First-principles data

Ta₄VMn₅ in P4/mmm was studied in r²SCAN, where its V/N equals 13.6 Å³ per atom.
YAgS₂ in P3m1 was studied in r²SCAN, where its V/N equals 23.4 Å³ per atom.